DFT results

compound  symmetry  case  method  result
cubic Pt₃Al  -  substitutional In impurity at the Pt site (In_Pt), 1 in 24  r2SCAN meta-GGA  lattice parameter along the a axis 3.904 Å; average distance from the dopant site to its 12 nearest neighbors 2.801 Å; relative change in volume per atom 1.086 %
monoclinic CaPdAs₂  P2₁/m, #11  substitutional Ga impurity at the As site (Ga_As) (4-fold site), 1 in 16  r2SCAN meta-GGA  lattice parameter along the a axis 4.242 Å; unit-cell parameter b 4.659 Å; c 8.666 Å; average distance from the dopant site to its 4 nearest neighbors 2.515 Å; relative change in volume per atom -0.468 %